DFT results

According to hybrid DFT (HSE06), a vacancy–Ga defect pair (VO–GaMg) in MgO (in its lowest form at each charge) (remark: not checked against measurements) has a relaxation volume (charge +1, Fermi level at the valence band top) of 1.2 Å³, a relaxation volume (charge +1, Fermi level at the conduction band bottom) of 11.5 Å³, a slope of the formation energy with tensile biaxial strain in the (001) plane (charge +1, Fermi level at the valence band top, minimum over orientations) of -55 meV/%, a slope of the formation energy with tensile biaxial strain in the (001) plane (charge +1, Fermi level at the valence band top, maximum over orientations) of 2 meV/%, a slope of the formation energy with tensile strain under uniaxial stress along [110] (charge +1, Fermi level at the valence band top, minimum over orientations) of -26 meV/% and a slope of the formation energy with tensile strain under uniaxial stress along [110] (charge +1, Fermi level at the valence band top, maximum over orientations) of 1 meV/%.